Calculated properties

aqueous-phase [AlF(H2O)5]2+, octahedral, spin multiplicity 1 by ωB97M-V/SMD//B3LYP-D4 with no outer waters → Wiberg bond order from Al to F 0.51, lowest Wiberg bond order from Al to water 0.35, highest Wiberg bond order from Al to water 0.36